When Hf$_2$Si (Pnma, no. 62) is calculated with r²SCAN, the Re ε$_r$ at 633 nm wavelength is 5.5 and the absorptive part ε$_2$ of the complex permittivity for 633 nm light is 22. When Mg$_8$ZnGa$_2$ (Immm, no. 71) is calculated with r²SCAN, the Re ε$_r$ at 633 nm wavelength is -26 and the absorptive part ε$_2$ of the complex permittivity for 633 nm light is 40. We ran r²SCAN on Ti$_4$SnC$_2$S (P$\bar{6}$m2, no. 187) and found that its Re ε$_r$ at 633 nm wavelength is 1.3 and its absorptive part ε$_2$ of the complex permittivity for 633 nm light is 18. We ran r²SCAN on MgZrCoRh (F-43m) and found that its Re ε$_r$ at 633 nm wavelength is 2.2 and its absorptive part ε$_2$ of the complex permittivity for 633 nm light is 23. When BaNi$_4$In$_6$ (I$\bar{4}$2m, no. 121) is calculated with r²SCAN, the Re ε$_r$ at 633 nm wavelength is 2.0 and the absorptive part ε$_2$ of the complex permittivity for 633 nm light is 28. When Ag$_2$AuSb (I4/mmm, no. 139) is calculated with r²SCAN, the Re ε$_r$ at 633 nm wavelength is -17 and the absorptive part ε$_2$ of the complex permittivity for 633 nm light is 15. When Ti$_5$Nb$_2$Mo$_2$ (C2/m, no. 12) is calculated with r²SCAN, the Re ε$_r$ at 633 nm wavelength is -3.6 and the absorptive part ε$_2$ of the complex permittivity for 633 nm light is 23. We ran r²SCAN on Ca$_2$RhIn$_8$ (P4/mmm, no. 123) and found that its Re ε$_r$ at 633 nm wavelength is -21 and its absorptive part ε$_2$ of the complex permittivity for 633 nm light is 25.